Computed values

Calculations on monoclinic Ca3Cu2Ge4 in C2/m with r2SCAN yield a CIELAB lightness L* of 71, a colour parameter a* of -3, a b* of -4 and a chroma (C*ab) of 5.

Calculations on LaMg4Zn2 in Cmmm with r2SCAN yield a CIELAB lightness L* of 85, a colour parameter a* of -1, a b* of 2 and a chroma (C*ab) of 2.

With r2SCAN, we obtain for orthorhombic Sr6Zn5Al in Cmmm a CIELAB lightness L* of 83, a colour parameter a* of -1, a b* of -1 and a chroma (C*ab) of 1.

With r2SCAN, we obtain for orthorhombic RaNiH4 in Cmcm a CIELAB lightness L* of 61, a colour parameter a* of 0.00, a b* of -2 and a chroma (C*ab) of 2.

With r2SCAN, we obtain for tetragonal SnSbO4 in I4_1md a CIELAB lightness L* of 48, a colour parameter a* of -5, a b* of 26 and a chroma (C*ab) of 26.

Calculations on tetragonal ordered CaGa2.5Al1.5 in P-4m2 with r2SCAN yield a CIELAB lightness L* of 83, a colour parameter a* of 1, a b* of -2 and a chroma (C*ab) of 3.

Calculations on orthorhombic ZrPt2Al4 in Pnma with r2SCAN yield a CIELAB lightness L* of 76, a colour parameter a* of 0.00, a b* of 0.00 and a chroma (C*ab) of 0.00.

Calculations on orthorhombic MgZr6Zn5 in Immm with r2SCAN yield a CIELAB lightness L* of 80, a colour parameter a* of 0.00, a b* of 1 and a chroma (C*ab) of 1.

With r2SCAN, we obtain for rhombohedral Ca4Zn3Ga in R-3m a CIELAB lightness L* of 79, a colour parameter a* of 1, a b* of -5 and a chroma (C*ab) of 5.

Calculations on cubic V3Sn in Pm-3n with r2SCAN yield a CIELAB lightness L* of 79, a colour parameter a* of -2, a b* of 2 and a chroma (C*ab) of 3.

Calculations on monoclinic Cu3Ag in C2/m with r2SCAN yield a CIELAB lightness L* of 86, a colour parameter a* of 3, a b* of 9 and a chroma (C*ab) of 9.

Calculations on orthorhombic Ca2AlSi in Amm2 with r2SCAN yield a CIELAB lightness L* of 73, a colour parameter a* of 6, a b* of 4 and a chroma (C*ab) of 7.

Calculations on orthorhombic Ca7Bi3O2 in Cmmm with r²SCAN+rVV10 yield a CIELAB lightness L* of 64, a colour parameter a* of -3, a b* of -3 and a chroma (C*ab) of 4.

With r2SCAN, we obtain for ScZr2InC in P4/mmm a CIELAB lightness L* of 77, a colour parameter a* of 0.00, a b* of -8 and a chroma (C*ab) of 8.

With r2SCAN, we obtain for Ti2Rh3Zn in P-3m1 a CIELAB lightness L* of 75, a colour parameter a* of 0.00, a b* of -3 and a chroma (C*ab) of 3.

Calculations on cubic W6Fe6C in Fd-3m with r2SCAN yield a CIELAB lightness L* of 81, a colour parameter a* of 0.00, a b* of 4 and a chroma (C*ab) of 4.

Calculations on tetragonal LaNiIrSnP in P4/nmm with r2SCAN yield a CIELAB lightness L* of 77, a colour parameter a* of 0.00, a b* of 7 and a chroma (C*ab) of 7.

Calculations on tetragonal Pd9In2Sn in P4/mmm with r2SCAN yield a CIELAB lightness L* of 85, a colour parameter a* of 1, a b* of 4 and a chroma (C*ab) of 4.

Calculations on orthorhombic Sc4AsS2 in Cmcm with r2SCAN yield a CIELAB lightness L* of 71, a colour parameter a* of 1, a b* of 7 and a chroma (C*ab) of 7.

Calculations on tetragonal BaRhZn2Ge in P4/mmm with r2SCAN yield a CIELAB lightness L* of 72, a colour parameter a* of 0.00, a b* of -4 and a chroma (C*ab) of 5.

Calculations on cubic AgMg3S4 in Pm-3m with r2SCAN yield a CIELAB lightness L* of 34, a colour parameter a* of 2, a b* of 1 and a chroma (C*ab) of 2.

With r2SCAN, we obtain for tetragonal LuPd2Si2 in I4/mmm a CIELAB lightness L* of 78, a colour parameter a* of 3, a b* of 10 and a chroma (C*ab) of 11.

Calculations on orthorhombic Cu5Al in Cmmm with r2SCAN yield a CIELAB lightness L* of 86, a colour parameter a* of 6, a b* of 26 and a chroma (C*ab) of 26.

With r²SCAN+rVV10, we obtain for NiPtBi4 in P2/m a CIELAB lightness L* of 85, a colour parameter a* of -2, a b* of 2 and a chroma (C*ab) of 3.

With r2SCAN, we obtain for Au6Sn2Sb in C2/m a CIELAB lightness L* of 88, a colour parameter a* of 0.00, a b* of 1 and a chroma (C*ab) of 1.

With r2SCAN, we obtain for monoclinic Mg2Cu3Ga2 in C2/m a CIELAB lightness L* of 87, a colour parameter a* of -3, a b* of 5 and a chroma (C*ab) of 5.

With r2SCAN, we obtain for orthorhombic La3CrC3 in Cmcm a CIELAB lightness L* of 70, a colour parameter a* of -1, a b* of 3 and a chroma (C*ab) of 3.

Calculations on cubic Sc2CuAg in Fm-3m with r2SCAN yield a CIELAB lightness L* of 65, a colour parameter a* of 12, a b* of 2 and a chroma (C*ab) of 13.

Calculations on Y8PSe3S4 in R-3m with r2SCAN yield a CIELAB lightness L* of 75, a colour parameter a* of 2, a b* of 49 and a chroma (C*ab) of 49.

With r2SCAN, we obtain for tetragonal Y2Rh5CuSi2 in P4/mbm a CIELAB lightness L* of 80, a colour parameter a* of 1, a b* of 10 and a chroma (C*ab) of 10.

With r²SCAN+rVV10, we obtain for H2Te in P21/m a CIELAB lightness L* of 76, a colour parameter a* of 16, a b* of 9 and a chroma (C*ab) of 18.

With r2SCAN, we obtain for hexagonal Hf3Nb2Sn3 in P6_3/mcm a CIELAB lightness L* of 78, a colour parameter a* of 1, a b* of 9 and a chroma (C*ab) of 9.